Simulation summary

We ran HSE06 hybrid DFT on C8H12O2S [P21, no. 4] and found that its calculated band gap is 5.7 eV. When Y2MoO6 [P42/mnm, no. 136] is calculated with HSE06 hybrid DFT, the calculated band gap is 3.3 eV. We ran HSE06 hybrid DFT on ordered Cs1.5Rb0.5Te [P-4m2, no. 115] and found that its calculated band gap is 2.6 eV. When Ba3H5Cl [Cmcm, no. 63] is calculated with r2SCAN meta-GGA, the calculated band gap is 2.9 eV. When Mg9Si5 [R32] is calculated with HSE06 hybrid DFT, the calculated band gap is 0.3 eV. When NpNi4Hg [F-43m, no. 216] is calculated with r2SCAN meta-GGA, the calculated band gap is 0.0 eV. We ran HSE06 hybrid DFT on KCd2AlF8 [P2/m, no. 10] and found that its calculated band gap is 5.7 eV. We ran r2SCAN+U on CuMnPtO6 [C2/c, no. 15] and found that its calculated band gap is 0.0 eV. When KTl2IrCl8 [P2/m, no. 10] is calculated with r2SCAN+rVV10, the calculated band gap is 0.0 eV. When C10H11ClCuN4O [P-1] is calculated with r2SCAN+rVV10, the calculated band gap is 1.5 eV. We ran HSE06 hybrid DFT on Ba2AtBr3 [P-4m2, no. 115] and found that its calculated band gap is 4.6 eV. We ran HSE06 hybrid DFT on LaCu2InO4 [P-3m1, no. 164] and found that its calculated band gap is 1.6 eV. When NiPtTaO6 [P42nm] is calculated with HSE06 hybrid DFT, the calculated band gap is 0.0 eV. We ran HSE06 hybrid DFT on PbSn(AsO4)2 [C2/m, no. 12] and found that its calculated band gap is 4.4 eV. When MnPdZn2 [Fm-3m, no. 225] is calculated with r2SCAN meta-GGA, the calculated band gap is 0.0 eV. When C7H7ClN4 [P21/c, no. 14] is calculated with HSE06 hybrid DFT, the calculated band gap is 5.2 eV.